{"compound": "Rb2NiP2", "space_group": "I4/mmm, No. 139", "method": "r²SCAN", "density [g/cc]": 2.82, "formation energy with respect to competing phases [meV atom⁻¹]": 179, "crystal binding energy relative to isolated atoms [eV atom⁻¹]": 2.97}
{"compound": "TaMnCo4Al2", "space_group": "R-3m, No. 166", "method": "r²SCAN", "density [g/cc]": 8.92, "crystal binding energy relative to isolated atoms [eV atom⁻¹]": 5.10, "DOS at the Fermi level [per eV per atom]": 0.294}
{"compound": "VZn", "space_group": "P4/nmm", "method": "r²SCAN", "density [g/cc]": 6.99, "crystal binding energy relative to isolated atoms [eV atom⁻¹]": 3.03}
{"compound": "Li2ReO3", "space_group": "R-3c, No. 167", "method": "r²SCAN", "density [g/cc]": 7.83, "formation energy with respect to competing phases [meV atom⁻¹]": 116, "crystal binding energy relative to isolated atoms [eV atom⁻¹]": 5.05}
{"compound": "SrFeN2", "space_group": "I-42d, No. 122", "method": "r²SCAN", "density [g/cc]": 5.21, "formation energy with respect to competing phases [meV atom⁻¹]": 78, "crystal binding energy relative to isolated atoms [eV atom⁻¹]": 4.49, "DOS at the Fermi level [per eV per atom]": 0.34}
{"compound": "Li3Cr3V2S8", "space_group": "P-3m1, No. 164", "method": "r2SCAN+rVV10", "density [g/cc]": 3.62, "formation energy with respect to competing phases [meV atom⁻¹]": 15, "crystal binding energy relative to isolated atoms [eV atom⁻¹]": 4.46}
{"compound": "tetragonal Mg2CoH5", "method": "GGA-PBE", "density [g/cc]": 2.87, "formation energy with respect to competing phases [meV atom⁻¹]": -71, "crystal binding energy relative to isolated atoms [eV atom⁻¹]": 2.68, "experiment": "density = 2.82 g/cm³"}
{"compound": "Li2Be6GeN6", "space_group": "P-31m, No. 162", "method": "r²SCAN", "density [g/cc]": 3.53, "crystal binding energy relative to isolated atoms [eV atom⁻¹]": 4.80}
{"compound": "TiW2MoC4", "space_group": "P63/mmc, No. 194", "method": "r²SCAN", "density [g/cc]": 11.35, "formation energy with respect to competing phases [meV atom⁻¹]": 8, "crystal binding energy relative to isolated atoms [eV atom⁻¹]": 7.48, "DOS at the Fermi level [per eV per atom]": 0.15}
{"compound": "DyBr3", "space_group": "R-3, No. 148", "method": "GGA-PBE", "density [g/cc]": 4.03, "formation energy with respect to competing phases [meV atom⁻¹]": -353, "experiment": "density = 4.78 g/cm³ (FeCl3 type)"}
{"compound": "NaPdCrF6", "space_group": "R3, No. 146", "method": "r2SCAN+rVV10", "density [g/cc]": 4.13, "formation energy with respect to competing phases [meV atom⁻¹]": 53, "crystal binding energy relative to isolated atoms [eV atom⁻¹]": 4.14}
{"compound": "CsVO3", "space_group": "Pbcm, No. 57", "method": "r²SCAN", "density [g/cc]": 3.97, "formation energy with respect to competing phases [meV atom⁻¹]": -32, "crystal binding energy relative to isolated atoms [eV atom⁻¹]": 5.33}